Computed values

r2SCAN+rVV10 gives a single Mn adatom on bare CoSi2(111), ending in a Si-Co-Si trilayer (remark: this method missed its lab check on barriers) a surface migration energy by the hopping mechanism, easiest direction of 1.204 eV.
RPBE predicts that an individual manganese atom adsorbed on the (110) surface of copper under an equibiaxial compressive strain of 3% (remark: not checked against measurements) has a surface migration energy by the hopping mechanism, easiest direction of 0.143 eV, an activation energy for adatom hopping in the second easiest direction of 0.942 eV and an exchange diffusion barrier with a surface atom of 0.101 eV.
r2SCAN+rVV10 gives P/Pt(111) (single adatom) (remark: this method missed its lab check on barriers; the program warned about an electronic state) a surface migration energy by the hopping mechanism, easiest direction of 0.568 eV.
RPBE predicts that a single Na adatom on Ir(100) (remark: the same calculation in r2SCAN+rVV10 missed its lab check on barriers) has a surface migration energy by the hopping mechanism, easiest direction of 0.132 eV.
DFT (PBEsol) predicts that Zr/W(110) (single adatom) (remark: the same calculation in r2SCAN+rVV10 missed its lab check on barriers) has a surface migration energy by the hopping mechanism, easiest direction of 0.446 eV.
r2SCAN+rVV10 gives the W adatom on pseudomorphic 2 ML Cu/Rh(111) (remark: not checked against measurements; the adatom is metastable, as it's lower once it enters or rearranges the surface; it's partly embedded in the top layer; the program warned about an electronic state; functionals disagree on its spin; the slab's magnetism may be an artefact; the added element's arrangement is assumed) a surface migration energy by the hopping mechanism, easiest direction of 0.193 eV and an exchange diffusion barrier with a surface atom of 0.245 eV.
r2SCAN+rVV10 gives a single Ti adatom on bare C54-TiSi2(001) (remark: this method missed its lab check on barriers; the adatom is metastable, as it's lower once it enters or rearranges the surface; it may sink or react before it hops; a lower route may have been missed; probably depends on the cell's size; the thin slab distorts; the surface is metastable, as it has a lower form) a surface migration energy by the hopping mechanism, easiest direction of 0.788 eV.
RPBE predicts that Zr/Ti(0001) (single adatom) (remark: the same calculation in r2SCAN+rVV10 missed its lab check on barriers) has a surface migration energy by the hopping mechanism, easiest direction of 0.085 eV.